DFT results

At the r²SCAN level, Sn6SiGe3 in #44 (pressure: 2 GPa) shows a density of states within about 0.2 eV of the Fermi energy of 0.060 states/eV per atom.
At the HISS level, VCu in P4/mmm (on the lattice of VNi) shows a density of states within about 0.2 eV of the Fermi energy of 0.529 states/eV per atom and an average electron speed at the Fermi level of 5.522 10⁵ m/s.
At the SG4 level, Ti2Ni3 in Cmcm shows a density of states within about 0.2 eV of the Fermi energy of 0.732 states/eV per atom.
According to PBEsol, NbMo5Ir2 in #115 has a density of states within about 0.2 eV of the Fermi energy of 1.137 states/eV per atom.
At the r²SCAN level, TaFeAgO6 in #149 shows a density of states within about 0.2 eV of the Fermi energy of 0.317 states/eV per atom, a spin polarisation in the vicinity of the Fermi level of 42.02 % and a largest on-site spin moment of 2.560 Bohr magnetons.
According to PBEsol, Hf3Co2Ga3 in #189 (fixed Ti3Co2Ga3 cell) has a density of states within about 0.2 eV of the Fermi energy of 0.437 states/eV per atom.
According to HSE06, W5Cu in P4/mmm has a density of states within about 0.2 eV of the Fermi energy of 0.425 states/eV per atom.
At the r2SCAN-L level, W2Hf3C5 in #166 shows a density of states within about 0.2 eV of the Fermi energy of 0.331 states/eV per atom.
At the PBEsol level, TaHf2P3 in #71 (pressure: 3 GPa) shows a density of states within about 0.2 eV of the Fermi energy of 0.490 states/eV per atom.
According to HSE06, Ba2FePbO6 in #225 (pressure: 12 GPa) (remark: not the ground state) has a density of states within about 0.2 eV of the Fermi energy of 0.086 states/eV per atom, a spin polarisation in the vicinity of the Fermi level of 100 % and a largest on-site spin moment of 3.575 Bohr magnetons.
According to LDA, Fe4Pt3Ni in #47 has a density of states within about 0.2 eV of the Fermi energy of 0.789 states/eV per atom, a spin polarisation in the vicinity of the Fermi level of -28.35 % and a largest on-site spin moment of 2.816 Bohr magnetons.
At the r²SCAN level, BaYCo4P4 in #123 (pressure: 3 GPa) shows a density of states within about 0.2 eV of the Fermi energy of 0.707 states/eV per atom, a G_VRH of 79.95 GPa, a Hill Young's modulus E_H of 199.7 GPa, an elastic stiffness coefficient c11 of 268.3 GPa, an elastic stiffness coefficient c12 of 73.85 GPa and an elastic stiffness coefficient c13 of 88.62 GPa.
According to HISS, V6SnSb in #200 (remark: doubtful: the cells may be in different spin or electronic states, so their differences needn't come from the stated change) has a density of states within about 0.2 eV of the Fermi energy of 0.451 states/eV per atom.
At the r²SCAN level, AlB2-type VB2 in P6/mmm shows a density of states within about 0.2 eV of the Fermi energy of 0.380 states/eV per atom, an average electron speed at the Fermi level of 5.144 10⁵ m/s, a G_VRH of 256.3 GPa, a Hill Young's modulus E_H of 596.8 GPa, an elastic stiffness coefficient c11 of 719.0 GPa and an elastic stiffness coefficient c12 of 122.5 GPa. In the lab, it shows a Young's modulus of 510 GPa.
At the r²SCAN level, ZnMnSi in #129 (remark: not the ground state) shows a density of states within about 0.2 eV of the Fermi energy of 0.451 states/eV per atom, a spin polarisation in the vicinity of the Fermi level of -36.72 %, a G_VRH of 61.11 GPa, a Hill Young's modulus E_H of 156.4 GPa, an elastic stiffness coefficient c11 of 190.3 GPa and an elastic stiffness coefficient c12 of 67.62 GPa.
According to LDA, rutile NbO2 has a density of states within about 0.2 eV of the Fermi energy of 0.498 states/eV per atom.
According to PBEsol, SnSb3 in #166 has a density of states within about 0.2 eV of the Fermi energy of 0.381 states/eV per atom.
At the r2SCAN+D3(BJ) level, 1T''-VTe2 in C2/m (+3.6% shear strain between [100] and [010]) shows a density of states within about 0.2 eV of the Fermi energy of 0.504 states/eV per atom, a total energy per atom referenced to zero strain of 3.172 meV/atom and a shear stress τ of 1.155 GPa.
At the rMGGAC level, Rh4Ir2In2BC in #139 (fixed Rh4Ni2In2BC cell) shows a density of states within about 0.2 eV of the Fermi energy of 0.466 states/eV per atom.
At the r2SCAN+rVV10 level, Sc3PdNi2 in P4/mmm shows a density of states within about 0.2 eV of the Fermi energy of 0.576 states/eV per atom.
According to r2SCAN+rVV10+SOC, CaPdSi2Ge in #107 (fixed CaPdGa2Ge cell) has a density of states within about 0.2 eV of the Fermi energy of 0.204 states/eV per atom.
At the r2SCAN+SOC level, ReTiSe4 in #65 shows a density of states within about 0.2 eV of the Fermi energy of 0.788 states/eV per atom.
At the r²SCAN level, V5RhZn2 in P-4m2 shows a density of states within about 0.2 eV of the Fermi energy of 1.188 states/eV per atom.
According to AM05, Hf5ZrC2P2 in #38 ((100) in-plane biaxial strain of +3%) has a density of states within about 0.2 eV of the Fermi energy of 0.402 states/eV per atom.